Calculated properties

1. SiHF insertion step at the H<sub>3</sub>C–SiH<sub>3</sub> bond: OrbMol (a learned potential, on PBE0 structures) activation barrier for insertion 72.06 kJ/mol, ΔE<sub>r</sub> -181.13 kJ/mol, singlet–triplet gap of the inserting species 179.26 kJ/mol
2. Ru (10-15) grain boundary with S at interstitial site 1, substitutional C at the loose site and substitutional S at the tight site: PET-MAD (a learned potential) GB segregation energy E<sub>seg</sub> per defect -1.02 eV, boundary energy γ 0.198 J m⁻², excess free volume 1.02 angstrom
3. O<sub>2</sub> on 1 ML Pt/Ru(0001) at an oxygen coverage of 1/4 ML: r2SCAN (our DFT code) energy barrier for O<sub>2</sub> dissociation 0.85 eV, dissociative adsorption energy of O<sub>2</sub> 0.20 eV, work function of the surface before the arrival of O<sub>2</sub> 6.00 eV
4. sample 1 of the contact of amorphous Ti<sub>0.50</sub>Si<sub>0.50</sub> on silicon with Si replaced by Sn at plane 5, site 1 (4 Si neighbours): a tunnelling model on r2SCAN (VASP, relaxed) log₁₀ of the contact resistance-area product in Ω·cm² -9.34
5. S migration along the O-Si⁴⁺-O path in amorphous SiO<sub>2</sub> (model C, around site 38, Si-O-Si angles 127° and 138°): PET-MAD (a learned potential) total-energy change for the migration step 0.450 eV, activation energy for migration 0.632 eV
6. O adsorbed on monolayer Ni on Zn/Cu(111) under +3% strain: PET-MAD (a learned potential) E<sub>ads</sub>(O) at 1/4 ML -3.77 eV, ΔE<sub>ads</sub>(O, 1/4 → 1/2 ML) -2.93 eV, E<sub>ads</sub>(O) from 1/2 to 1 ML -1.34 eV, vertical vibrational frequency of oxygen at a coverage of 1/4 monolayer 489 cm^-1
7. Σ3(112) grain boundary in Mo with C for its roomy atom and O for its tight atom: PET-MAD (a learned potential) GB segregation energy E<sub>seg</sub> per defect -1.75 eV, boundary energy γ -4.01 J m⁻², excess free volume 0.771 angstrom
8. a Σ19(116) grain boundary in Mo, second form, with C in hole 1: r2SCAN (CP2K, on a learned potential's structure) specific resistance 0.911 fΩ m²
9. Si-site Ga at the junction of amorphous Ti<sub>0.50</sub>(Si,Ge)0.50 with Si<sub>0.5</sub>Ge<sub>0.5</sub> (sample no. 17, layer 3, site no. 1, local environment: 3 Ge, 1 Si): r2SCAN (VASP, relaxed, k points: 4) impurity segregation energy from the bulk -0.273 eV, electron Schottky barrier shift Δφ<sub>Bn</sub> 0.519 eV, ΔV on dopant incorporation -0.377 Å^3
10. indium dopant replacing silicon at film site 4, next to 6 Ti and 2 Si atoms, in sample 15 of an amorphous Ti<sub>0.50</sub>Si<sub>0.50</sub> contact to silicon: PET-MAD (a learned potential, unrelaxed) impurity segregation energy from the bulk -0.728 eV
11. substitutional Se on Si site 29, coordinated by 7 Ti, 1 Ge and 1 Si, in the amorphous layer at the Ti<sub>0.50</sub>(Si,Ge)0.50/Si<sub>0.5</sub>Ge<sub>0.5</sub> interface (wide sample 9): r2SCAN (VASP, relaxed) impurity segregation energy from the bulk -1.73 eV, electron Schottky barrier shift Δφ<sub>Bn</sub> 0.000349 eV, ΔV on dopant incorporation -0.483 Å^3
12. oxygen on the (111) face of silver subjected to -4% strain: BEEF-vdW (Quantum ESPRESSO, free layers: 2, k points: 16, layers: 6) E<sub>ads</sub>(O) at 1/4 ML -0.151 eV, adsorption-induced work-function shift ΔΦ at θ = 1/4 ML 1.44 eV